crystal, space group, functional, result
Rh6Mg5Sb, "Immm, no. 71", r2SCAN+rVV10, density 8.04 g/cm³; energy above competing phases -14 meV/atom; cohesive energy 4.48 eV/atom; states at Fermi level 0.30 per eV per atom
Gd2CaTe4, "P2/m, no. 10", DFT (r2SCAN), density 5.78 g/cm³; energy above competing phases 14 meV/atom; cohesive energy 4.46 eV/atom
Ba3MoO6, R-3, r2SCAN+rVV10, density 5.51 g/cm³; energy above competing phases 78 meV/atom; cohesive energy 5.76 eV/atom
Ir2Ge5, "C2/c, no. 15", DFT (r2SCAN), density 10.50 g/cm³; energy above competing phases 80 meV/atom; cohesive energy 4.95 eV/atom; states at Fermi level 0.31 per eV per atom
Sc2SiS, "Cmcm, no. 63", DFT (r2SCAN), density 3.48 g/cm³; energy above competing phases 0 meV/atom; cohesive energy 5.42 eV/atom; states at Fermi level 0.44 per eV per atom
KAsO3 (potassium metaarsenate), "P-1, no. 2", DFT (r2SCAN), density 3.06 g/cm³; energy above competing phases -20 meV/atom; cohesive energy 4.12 eV/atom
Cd2SeS, "Pna2_1, no. 33", r2SCAN+rVV10, density 5.23 g/cm³; energy above competing phases 2 meV/atom; cohesive energy 2.85 eV/atom
Sn2Be2As3P, "C2, no. 5", DFT (r2SCAN), density 4.91 g/cm³; energy above competing phases 3 meV/atom; cohesive energy 3.52 eV/atom